First-principles data

formula	space group	system	theory	remark	mean electron effective mass [electron masses]	experimental value
cubic SrCu3Si4O12	Im-3	-	r²SCAN	doubtful	7.45	-
rhombohedral barium thallium niobium oxide (Ba2TlNbO6)	R-3	-	r²SCAN	-	0.35	-
orthorhombic mercury chloride (HgCl2)	Cmc21	-	rev-vdW-DF2	-	0.55	-
tetragonal Cu2CaGeSe4	I-42m	-	r²SCAN	-	0.18	-
monoclinic BeZnSiGeAs4	C2	C2 ordering	r²SCAN	-	0.37	-
chalcopyrite AgGaTe2	-	biaxially strained by +1% in the (001) plane	GGA-PBEsol	doubtful: the gap is so narrow that the bands may be inverted	0.04	-
tetragonal silver cadmium indium sulfide (AgCd2InS4)	I-42m	-	r²SCAN	-	0.14	-
orthorhombic tridymite (SiO2)	C2221	+2% [100] uniaxial strain	WC	-	1.44	SiO2 (amorphous): electron mass 0.5 m_e (film, tunnelling effective mass, thermally grown thin oxide, Fowler-Nordheim tunnelling)
monoclinic CuAgSc2S3Te	Cm	-	MS2	-	0.88	-
orthorhombic CsPbBr3	Pnma	-1.5% biaxial strain in the (010) plane	WC	-	0.68	-
monoclinic C5RuSe5	C2/c	-	BEEF-vdW	-	3.26	-
triclinic Se2S	P1	-3.6% biaxial strain parallel to (001), zero out-of-plane strain	HSE06+D3	-	0.42	-
gamma-glycine (C2H5NO2)	-	at p = 2 GPa	HSE06+D3	-	2.08	-
monoclinic Pb3Sb2O8	C2/m	-	r2SCAN+rVV10	-	0.42	-
tetragonal K2HgSiSe4	I-42m	-	LDA	doubtful	0.45	-
tetragonal yttrium scandium aluminum nitride (YSc2Al2N5)	I4/mmm	-	r²SCAN	-	0.30	-